Calculated properties

- aqueous [TeF4(H2O)] complex, distorted square pyramidal, singlet: B3LYP-D4/C-PCM with no outer waters length of the shortest Te–F bond 1.927 Å, longest Te–F bond length 2.014 Å, d(Te–OH2) 2.398 Å